First-principles data

Formula; Case; Theory; Remark; Result
substrate-free ZrO2 film with a thickness of 8 cation layers, cut parallel to the (001) plane of the polar Pca21 crystal; c as the polar axis, uptake of 2 H2O per surface plus transfer of 1 H⁺ from the positive to the negative surface, cell area 27 Å²; r²SCAN+rVV10; not checked against measurements; "average bond length d_avg of O coordinated to 2 metal atoms at the surface with positive polarization charge 2.03 Å; mean net Bader charge of O coordinated to 2 metal atoms at the positive polar face -1.30 e; average M–(μ_2-OH) bond length at the P+ surface 2.18 Å; mean Bader charge of μ_2-OH on the face at the positive end of the polarization -0.69 e"
gas-phase DEA channel AlCl(AsH3) + e⁻ → AlCl⁻ + AsH3; -; PBE0-D3(BJ)//ωB97X-D3(BJ); not checked against measurements; thermodynamic energy threshold E_thr at 0 K -0.13 eV
SiO2 on the polar planes of SiC (4H polytype, model 2); "Si atom (bonded to 3 C at 1.98 to 2.00 Å; 0.0 Å from the defect's centre; 0.5 Å into the 4H-SiC from the interface at the Si face (0001) of 4H-SiC) at a Si dangling bond (backed by three C) (charge -1; 0.5 Å into the 4H-SiC from the interface at the Si face (0001) of 4H-SiC) in a stack"; r²SCAN ΔSCF on HSE06 geometries; "atoms' shifts narrowly missed their lab check; one small model of the interface; the frozen core made Si's shifts 12% too large in test molecules"; Si 2p core-level shift relative to the same atom in the defect-free structure -2.03 eV
CH3CHOH adsorbate on ruthenium (0001) with ethylbenzene preadsorbed at an areal density of 1.3 nm⁻²; 1.59 nm² cell, PhEt: ethylbenzene; optB88-vdW//rev-vdW-DF2; the same calculation in rev-vdW-DF2 missed its lab check on clean surfaces; formation energy E_f with respect to gaseous CH4, H2O and H2 1.36 eV